Calculated properties

Compound & Symmetry & System & Method & Remark & Result \\
\hline
Hf2CS2 & I4/mmm & - & PBE+D3(BJ) & - & lattice parameter a 4.330 Å; c 10.51 Å; mass density 7.303 g/cm^3; ⟨dNN⟩ 2.369 Å \\
tetragonal Ni9Ga3C & P4/mmm, #123 & - & PBE & doubtful: the average over energy may be far from the value at the Fermi level itself, and can even change the other way & average DOS within approximately ±0.4 eV of the Fermi level 0.694 states/eV per atom \\
trigonal ordered Cd0.5Zn0.5Se & P3m1, #156 & - & PBEsol & - & G_VRH 19.64 GPa; Young's modulus (Voigt–Reuss–Hill average) 52.81 GPa; relative energy E_rel (reference: R3m structure) 3.01 meV per atom; Poisson's ratio (Hill) 0.344; polycrystalline longitudinal elastic wave velocity vl 3.870 km s⁻¹ \\
W2S3Se & - & sheet & PBE & doubtful & valence band maximum below the vacuum level 5.71 eV \\
CaTiNP & R3m & - & PET-OMAD-S (machine-learned potential) & - & wavenumber of the lowest-lying optical phonon at the Brillouin zone centre (negative if imaginary) 166.0 cm^-1 \\
rhombohedral ordered Cd0.25Zn0.75O & R3m, #160 & - & MACE-MPA-0 (machine-learned potential) & - & elastic modulus C44 25.05 GPa; Poisson's ratio (Hill) 0.370; polycrystalline longitudinal elastic wave velocity vl 5.207 km s⁻¹; transverse elastic wave velocity in the polycrystal 2.368 km s⁻¹; Debye temperature derived from elastic moduli 334.1 K \\
GeSn2N4 & P21/m & +3% uniaxial strain along [001] & B3LYP & - & calculated Eg^dir 2.120 eV \\
half-Heusler HfNiSi & - & +2.25% [001] uniaxial strain & SCAN & - & wavenumber of the lowest-lying optical phonon at the Brillouin zone centre (negative if imaginary) 234.8 cm^-1 \\
WMoO6 & - & sheet & PBEsol & - & E_form -2.04 eV atom⁻¹ \\
α-NiS & P63/mmc & started as P63/mmc & PBE & - & average DOS within approximately ±0.2 eV of the Fermi level 0.668 states/eV per atom; Fermi-surface average of vF 3.311 10⁵ m/s; relative energy E_rel (reference: P-3m1 structure) 0.00 meV per atom \\
InSbOF5 & C2/m & - & PBEsol & - & E_form -2.13 eV atom⁻¹ \\
Re6CdGeC2 & P4/mmm & - & PBE & - & mean atomic volume 13.8 A^3/atom \\